Simulation summary

At the r2SCAN+D3(BJ)-ATM level, a neutral In vacancy defect (VIn) (site 1 of 5) in In₅GaAs₆ in P3m1, no. 156 (supercell size: 36 atoms) shows a calculated highest occupied to lowest unoccupied eigenvalue gap of 0.000 eV.

At the rev-vdW-DF2 level, a neutral P vacancy (site 6 of 6) in GaB2P3 in P3m1 (48-atom cell) shows a calculated highest occupied to lowest unoccupied eigenvalue gap of 0.000 eV.

According to HSE06, an Y substitutional on Ca (YCa) in davemaoite (calcium metasilicate) in Pm-3m, no. 221 (Y doping level: 7.14%) has a calculated highest occupied to lowest unoccupied eigenvalue gap of 0.000 eV.

At the HSE06 level, an Al substitutional on Cd (AlCd) in copper cadmium germanium selenide in Pc, no. 7 (1 out of 4) shows a calculated highest occupied to lowest unoccupied eigenvalue gap of 0.000 eV.

At the LDA level, a P substitutional on O (PO) (6-fold site) in Ca₂Ga₂O₅ in Ima2, no. 46 (1 out of 20) shows a calculated highest occupied to lowest unoccupied eigenvalue gap of 0.274 eV.

At the HSE06 level, P substituting for O in Sr2OBr2 in Ibam (1 in 6) shows a calculated highest occupied to lowest unoccupied eigenvalue gap of 1.505 eV and a total magnetic moment per cell of 1 μB.

At the HSE06 level, a Ge substitutional on Sb (GeSb) (next to 4 Ga) in GaAlAsSb in P3m1, no. 156 (1 out of 9) shows a calculated highest occupied to lowest unoccupied eigenvalue gap of 0.000 eV.

According to LDA, a Pd substitutional on Ge (PdGe) in chalcopyrite cadmium germanium phosphide in I-42d, no. 122 (Pd doping level: 25%) has a calculated highest occupied to lowest unoccupied eigenvalue gap of 0.000 eV.

According to PBEsol, As substituting for Sn in Ag2ZnSnS4 in I-42m (1 in 4) has a calculated highest occupied to lowest unoccupied eigenvalue gap of 0.000 eV.

According to HSE06, a neutral Ga vacancy defect (VGa) (site 2 of 3) in Ga₃AlNAs₃ in Pm, no. 6 (supercell size: 32 atoms) (remark: doubtful: the moment doesn't fit the electron count, so bands are partly filled on this k-mesh) has a calculated highest occupied to lowest unoccupied eigenvalue gap of 0.000 eV, a total magnetic moment per cell of 0.750 μB and a maximum local spin moment of 0.174 μB.

At the r2SCANh level, Mg₆Cd₁₅Sb₂Te₁₉ in Cm, no. 8 (close dopant pair) shows a calculated highest occupied to lowest unoccupied eigenvalue gap of 1.404 eV.

According to PBEsol, a neutral P-on-Al antisite (PAl) (site 2 of 3) in In₃Al₃PAs₅ in R3, no. 146 (supercell size: 24 atoms) has a calculated highest occupied to lowest unoccupied eigenvalue gap of 0.036 eV.

At the SCAN level, Ga₂AlNP₂ in P3m1, no. 156 shows a calculated highest occupied to lowest unoccupied eigenvalue gap of 0.000 eV.

At the BLYP+D3(BJ)-ATM level, an In substitutional on Ge (InGe) in Ge₃P₄ in P-43m, no. 215 (1 out of 24) shows a calculated highest occupied to lowest unoccupied eigenvalue gap of 0.000 eV.

At the vdW-DF3-opt2 level, a Na substitutional on Hf (NaHf) in hafnium triselenide in P2₁/m, no. 11 (Na doping level: 25%) shows a calculated highest occupied to lowest unoccupied eigenvalue gap of 0.000 eV.

At the HSE12 level, a neutral O vacancy defect (VO) in rhombohedral sodium niobate in R3c, no. 161 (supercell size: 40 atoms) shows a calculated highest occupied to lowest unoccupied eigenvalue gap of 0.000 eV and a maximum local spin moment of 0.126 μB.